First-principles data

3C-SiC in F-43m, Fe on C's site, charge +2, 2 unpaired electrons, Fe relaxed off the site, like an interstitial beside a vacancy, no free-carrier scattering, 1e20 defects/cm³ by HSE06 (partly with r2SCAN force constants) + T-matrix and Boltzmann transport (remark: the same calculation in r2SCAN missed its lab check on dopants that give free carriers; the defect's scattering is probably a little low; leaves out scattering by the defect's spin or reorientation; may not be converged in the phonon mesh; from a small supercell, whose images affect the defect strongly) => lattice thermal conductivity at room temperature with defect scattering from force-constant changes only 254 W m-1 K-1
wurtzite AlN in P63mc, interstitial Si, charge +2, no free-carrier scattering, 1e20 defects/cm³ by r2SCAN + T-matrix and Boltzmann transport (remark: this method missed its lab check on dopants that give free carriers; the defect's scattering is probably a little low; rough, as a distortion around the defect is nearly unstable) => in-plane (⊥ c) lattice thermal conductivity at room temperature 125 W m-1 K-1, lattice thermal conductivity along the c axis at room temperature 103 W m-1 K-1
cubic diamond (carbon), Ce substitutional (CeC), neutral by PBEsol (partly with r2SCAN force constants) + T-matrix and Boltzmann transport (remark: the same calculation in r2SCAN missed its lab check; rough, as it's largely extrapolated to long waves; from a small supercell, whose images affect the defect strongly) => lattice thermal conductivity (LTC) with 1 × 10^21 defects/cm^3 at room temperature 69.7 W m-1 K-1